Simulation summary

crystal & symmetry & case & functional & remark & result \\
\hline
an extra Cu atom in amorphous CaMgSi2O6 & - & charge +1, mean over cells & r²SCAN & not checked against measurements; a learned potential made the glass & migration energy barrier to a distance of 10 Å, referenced to the lowest site 1.50 eV \\
Hf₀.₅Zr₀.₅O₂ in the antipolar Pbca structure, dual-substituted on the cation sublattice with 6.25% Sc and 6.25% Ta & - & no applied stress, one SQS realization with cell contents Hf₁₄Zr₁₄Sc₂Ta₂O₆₄ & LDA & not checked against measurements & smallest pseudocubic lattice constant 4.953 Å; intermediate pseudocubic lattice constant 5.005 Å; longest pseudocubic lattice constant 5.181 Å \\
a-In-Zn-O (cation ratio In:Zn = 1:1) & - & O atom (neighbours In at 2.15 Å (which has 5 O), In at 2.21 Å (6 O), In at 2.26 Å (6 O), In at 2.45 Å (5 O)), pristine, quenched model 2 & HSE06 ΔSCF on r²SCAN geometries & not checked against measurements; a learned potential made the glass & O 1s chemical shift in binding energy, referenced to the average of all O sites in the defect-free film -0.18 eV \\
reaction Mo((CH3)3CN)2(N(CH3)2)2* + O* → Mo(CH3C(CH2)(CH3)N)((CH3)3CN)(N(CH3)2)2* + OH* on Mo(321) & - & - & harmonic transition-state theory on RPBE//rev-vdW-DF2 & - & log10 k_fwd (s⁻¹ per site, unit coverages) at 200 °C -13.0; log10 k_fwd (s⁻¹ per site, unit coverages) at 300 °C -8.8; log10 k_fwd (s⁻¹ per site, unit coverages) at 400 °C -5.9; log10 of the reverse rate constant in s⁻¹ at 300 °C, per site at unit coverages -8.3 \\
a-Ga-Zn-O (cation ratio Ga:Zn = 1:5) & - & Zn atom (bonded to 5 O at 1.93 to 2.34 Å), pristine, quenched model 2 & r²SCAN & such values missed their lab check; a learned potential made the glass & QCC C_Q for Zn-67 -30.9 MHz; EFG tensor asymmetry 0.60 \\
gas-phase reaction Ni(allyl)Cp + AlH(CH₃)₂ → NiHCp + Al(CH₂CHCH₂)(CH₃)₂ & - & - & PW6B95-D3(BJ)//ωB97X-D3(BJ) & not checked against measurements; spin-contaminated & 298 K enthalpy of the transition structure for elementary step 1 of 2 on the singlet PES relative to infinitely separated reactants -0.6 kJ mol⁻¹ \\
diamond cubic elemental silicon & Fd3̄m, #227 & (In_{Si} + N_{Si}) complex, charge 0, C3v symmetry, local vibrational mode: the only one, 2-fold degenerate & HSE06 at r²SCAN's lattice & - & vibrational wavenumber in the harmonic approximation using a cell with 64 sites and a single k point 573 cm^-1 \\
free-standing monolayer 1H-MoSe2 with two Se vacancies, one in each face and as close as they can be & - & 79-atom supercell of the sheet & r²SCAN+rVV10 & - & highest occupied eigenvalue aligned to the vacuum level -5.60 eV; E_LUMO vs. vacuum -4.43 eV \\
t-phase Hf₀.₅Zr₀.₅O₂ (P42/nmc) with 6.25% La (cation-site basis) and 1.56% compensating O vacancies (O-site basis) & - & εxx = εyy = -3% referred to the polar phase's (111) plane, this phase's own lowest-energy orientation, one SQS realization, Hf₁₅Zr₁₅La₂O₆₃ & HSE06 on r²SCAN+rVV10 geometries & not checked against measurements; the tetragonal cell is distorted, and is tetragonal only on average & highest occupied state relative to that of the polar Pca2_1 film (anion alignment) -0.11 eV; lowest unoccupied level relative to that of the polar Pca21 film, aligned at the anions 0.15 eV \\
(001)-oriented monoclinic HfO₂ between (001)-oriented TaC electrodes & - & O atom (bonded to 3 Hf at 2.02 to 2.38 Å and 1 Ta at 2.20 Å; 2.1 Å into the monoclinic HfO2(001) from the electrode's outer plane) in a stack & r²SCAN & one small model of the interface & Bader charge on O in the ground state -1.39 e; number of screening electrons drawn onto the core-hole atom in states within roughly 1 eV of the Fermi energy -0.01 \\
aqueous cleavage of the Si-N bond of Si(SiH3)(NH2)2-NHSiH3 (a cluster model of silicon-rich nitride) by water & - & model with 3 extra explicit waters, reacting associatively in pure water & PBE0-D3(BJ)/SMD//B3LYP-D4 & this method missed its lab check & ΔG(isolated reactants → Si–N cleavage TS4) at 25 °C 15.3 kJ mol⁻¹; G_rel of the product complex (25 °C, reference: infinitely separated reactants) -33.0 kJ mol⁻¹ \\
Y-doped wurtzite AlN with Y on 16.7% of cation sites & - & (0001) film, in-plane biaxial strain +3%, a single quasi-random Al₄₀Y₈N₄₈ configuration & LDA & not checked against measurements & ε⊥(0) relative to c at fixed strain 10.01; static dielectric constant along c at fixed strain 12.93 \\